Within r²SCAN+D3(BJ), a neutral scandium vacancy (V(Sc)) in Na2 Sc1 Se4 Y1 [P2/m, monoclinic] (periodic cell with 32 atoms) (remark: doubtful: the moment doesn't fit the electron count, so bands are partly filled on this k-mesh) is found to have a total magnetization of the cell of 2 μ_B and a maximum local spin moment of 0.240 μ_B.
The (100) surface of Cu2 Nb1 [I4/mmm, tetragonal] (film thickness 6.8 Å) was studied in r²SCAN+SOC, where its near-Fermi-level density of states (DOS, window half-width ≈ 0.2 eV) equals 0.791 states/eV per atom.
Zinc replacing tin (Zn(Sn)) in Ni9 Sn2 W1 [P4/mmm, tetragonal] (substitution level 1/8) was studied in r2SCAN, where its a-axis length equals 3.647 Å, its unit cell dimension c equals 10.93 Å, its mean distance between the dopant and its 12 nearest neighbours equals 2.554 Å and its ΔV/V (per-atom volumes) equals -1.124 %.
Within r²SCAN+rVV10, neutral oxygen in an interstitial position (O(i)) in Ni4 Pd4 Pt1 [I4/mmm, tetragonal] (periodic cell with 27 atoms) is found to have a near-Fermi-level density of states (DOS, window half-width ≈ 0.4 eV) of 0.856 states/eV per atom, a spin polarization near the Fermi level of -65.54 %, a total magnetization of the cell of 16.98 μ_B and a maximum local spin moment of 1.099 μ_B.
Within PET-OMat-S (machine-learned potential), the (110) surface of Ba3 Ga2 [C2/c, monoclinic] (film thickness 6.1 Å) is found to have a surface formation energy of 0.18 J m⁻².
Cd1 Pb4 S5 [Immm, orthorhombic] was studied in r2SCAN, where its a-axis length equals 4.116 Å, its length of lattice vector b equals 5.929 Å, its unit cell dimension c equals 20.81 Å, its ρ_calc equals 7.203 g/cm3, its average nearest-neighbor distance ⟨dNN⟩ equals 2.852 Å and its minimum nearest-neighbour distance equals 2.746 Å.
The (010) surface of Ag1 Cs1 S3 [C2/c, monoclinic] (film thickness 12.9 Å) was studied in SCAN+rVV10 (remark: doubtful: it includes the strain energy of another functional's geometry), where its surface formation energy equals 0.29 J m⁻².
Within HSE06, the (100) surface of Al1 Si1 Sr1 Zn2 [I4mm, tetragonal] (film thickness 8.5 Å) is found to have a near-Fermi-level density of states (DOS, window half-width ≈ 0.2 eV) of 0.341 states/eV per atom.
Within PBEsol, the (010) surface of Ni5 Ru1 [Pmmn, orthorhombic] (film thickness 7.5 Å) is found to have a near-Fermi-level density of states (DOS, window half-width ≈ 0.2 eV) of 1.792 states/eV per atom, a spin polarization near the Fermi level of -7.85 % and a maximum local spin moment of 0.296 μ_B.
The (110) surface of Sn1 Ta8 [I4/mmm, tetragonal] (film thickness 20.8 Å) was studied in r2SCAN, where its WF equals 4.93 eV.
Sodium replacing cadmium (Na(Cd)) (site 2 of 2) in Cd3 Pb4 Se1 Te6 [P-1, triclinic] (substitution level 1/6) was studied in r2SCAN, where its a-axis length equals 4.448 Å, its length of lattice vector b equals 7.732 Å, its unit cell dimension c equals 13.33 Å, its mean distance between the dopant and its 6 nearest neighbours equals 3.194 Å and its ΔV/V (per-atom volumes) equals 0.346 %.
Pt1 S6 Ta2 [C2/m, monoclinic] was studied in HSE06+D3(BJ), where its computed E_gap equals 0.00 eV.